Simulation summary

We ran HSE06 on Nb3Rh [Pm-3n] (+1% uniaxial strain along [110]) and found that its density of states within about 0.2 eV of the Fermi energy is 0.389 states/eV per atom, its strain energy E_s is 1.212 meV per atom and its σ (uniaxial, tension positive) is 2.344 GPa.
When monoclinic CsAuAlF6 (cesium gold aluminum fluoride) [C2] is calculated with r2SCAN (remark: without LO-TO splitting), the ω_max(Γ) is 645 cm-1.
We ran r2SCAN on cubic Y3ZrO (yttrium zirconium oxide) [Pm-3m] and found that its atomic volume is 22.7 Å3/atom.
When rhombohedral Ge3Si3Sn2 [R3m] is calculated with revTPSS, the computed electronic band gap is 0.00 eV.
We ran PET-OMat-S (machine-learned potential) on rhombohedral Al4As3GaP2 [R3m] and found that its atomic volume is 22.5 Å3/atom.
We ran PET-MAD-S 1.6 (machine-learned potential) on tetragonal intermetallic ScRhAu2 [P4/mmm] and found that its atomic volume is 16.7 Å3/atom.
We ran PBEsol on cubic Sr3CaO4 (strontium calcium oxide) [Pm-3m] and found that its static dielectric constant is 62.9.
When triclinic Al3As4Ca4GaO4 [P1] is calculated with optB86b-vdW, the computed electronic band gap is 2.02 eV.